DFT results

compound & symmetry & case & method & remark & calculated band gap [eV] \\
\hline
ScHfPd4Pt2 & No. 115 & - & hybrid DFT (HSE06) & - & 0.00 \\
TiRuRhZn & F-43m & (110) surface, 8.5 Å film & DFT (LDA) & - & 0.00 \\
Li2NbVS4 & No. 38 & - & hybrid DFT (HSE06) & - & 0.43 \\
Ir4CuAl3 & No. 69 & - & r2SCAN+SOC & - & 0.00 \\
Sc4IrCoNi2 & R-3m & (11-20) surface, 6.6 Å film & hybrid DFT (HSE06) & - & 0.00 \\
half-Heusler ZrNiGe & - & - & HSEsol+SOC & - & 0.83 \\
Zr6IrBiSb & No. 174 & - & hybrid DFT (HSE06) & - & 0.00 \\
TaW2Mo4 & No. 107 & (110) surface plane, thickness t = 6.7 Å & DFT (PBEsol) & - & 0.00 \\
Sr4SnSiO8 & No. 22 & - & hybrid DFT (HSE06) & - & 4.36 \\
Sn2GeSi & No. 40 & - & optB88-vdW & - & 0.00 \\
iron(II) diphosphate & No. 12 & (010) surface plane, thickness t = 11.9 Å & optPBE-vdW & doubtful: the gap is so narrow that the bands may be crossed or inverted & 0.13 \\
Mg2STe & R3m & (11-20) surface, 6.4 Å film & r2SCAN+D4+SOC & - & 2.84 \\
Rb5Cl4I & No. 139 & (110) surface plane, thickness t = 10.1 Å & SG4 & - & 4.20 \\
RuCuAl4 & - & (100)-oriented slab, approx. thickness 12 Å, Ni instead of the outermost Al & hybrid DFT (HSE06) & - & 0.00 \\
CoPd3 & No. 166 & - & GAM & - & 0.00 \\
ScCr2Ga4 & No. 139 & (101) surface plane, thickness t = 7.8 Å & r2SCAN+rVV10 & - & 0.00 \\